Simulation summary

| formula | space group | system | theory | result |
|---|---|---|---|---|
| BeCdGeS3O | P1, no. 1 | -1% biaxial strain in the (010) plane | DFT (PBEsol) | lowest optical phonon at the zone centre (negative if imaginary) 81.08 cm⁻¹; mean electronic relative permittivity 6.007; long-wavelength refractive index (mean over directions) 2.451 |
| LaRhSi3 | I4mm | - | r2SCAN meta-GGA | lowest optical phonon at the zone centre (negative if imaginary) 128.8 cm⁻¹ |
| Ge6Se2Te3S | C2 | on the lattice of Sn6Se2Te3S | SevenNet-l3i5 (machine-learned potential) | lowest optical phonon at the zone centre (negative if imaginary) -97.40 cm⁻¹ |
| TaNbTiN3 | Amm2, no. 38 | - | PET-OMAD-S (machine-learned potential) | lowest optical phonon at the zone centre (negative if imaginary) 149.2 cm⁻¹ |
| SnGe2S6 | C2/c | - | r2SCAN meta-GGA | lowest optical phonon at the zone centre (negative if imaginary) 40.71 cm⁻¹; mean electronic relative permittivity 5.518; long-wavelength refractive index (mean over directions) 2.349 |
| Nb3Cu | Cmmm | - | PET-MAD-S 1.6 (machine-learned potential) | lowest optical phonon at the zone centre (negative if imaginary) 83.40 cm⁻¹ |
| ZnCo2In | P4/mmm, no. 123 | - | HSE06 hybrid DFT | lowest optical phonon at the zone centre (negative if imaginary) 111.3 cm⁻¹ |
| AlB2N3 | Imm2, no. 44 | at 6 GPa | DFT (PBEsol) | lowest optical phonon at the zone centre (negative if imaginary) 348.8 cm⁻¹; mean lattice thermal conductivity at 300 K 178.6 W/(m K); mean lattice thermal conductivity at 300 K with a single isotope of each element 189.6 W/(m K) |
| ScInSb2S6 | R3m, no. 160 | +3% biaxial strain in the (0001) plane | rVV10 | lowest optical phonon at the zone centre (negative if imaginary) -45.66 cm⁻¹ |
| Rb2CdBr4 | I4/mmm | on the lattice of Rb2CrBr4 | DFT (PBEsol) | lowest optical phonon at the zone centre (negative if imaginary) 28.66 cm⁻¹ |
| WTaGeSi3 | Cm, no. 8 | - | DFT (PBEsol) | lowest optical phonon at the zone centre (negative if imaginary) 139.5 cm⁻¹; electron-phonon coupling constant λ 0.228; electrons' mean free path at 300 K 13.71 nm |
| ordered Ga0.25Al0.75P0.75Sb0.25 | Cm, no. 8 | - | GFN1-xTB (tight binding) | lowest optical phonon at the zone centre (negative if imaginary) 36.87 cm⁻¹ |